Simulation summary

- free-standing (111) slab of monoclinic (P21/c) Hf₀.₅Zr₀.₅O₂ with 8 cation layers, ordering: alternating Hf/Zr planes, in-plane lattice: relaxed, areas: as cut, adsorbates: none: r²SCAN+rVV10 (remark: this method missed its lab check) change from the bulk in the spacing between cation layers 7 and 8 (counted from the face with the higher vacuum level) 0.5 %
- a free-standing (101) film of 8 cation layers cut from polar orthorhombic (Pca21) HfO2, polar axis c, with 1 × (O²⁻ added on the positive face and O²⁻ taken off on the negative face) per 36 Å² cell: r²SCAN+rVV10 (remark: not checked against measurements) change from the bulk in the spacing between cation layers 7 and 8 (counted from the polarization's positive face) -6.4 %
- a free-standing (101) film of 8 cation layers cut from polar orthorhombic (Pca21) ZrO2, polar axis c, with 1 × (O replaced by 2 Cl) on each face per 37 Å² cell, faces named by its polarization as cut: r²SCAN+rVV10 (remark: not checked against measurements; the film left that phase as it relaxed, and what it became depends on the search) change from the bulk in the spacing between cation layers 7 and 8 (counted from the polarization's positive face) -16.0 %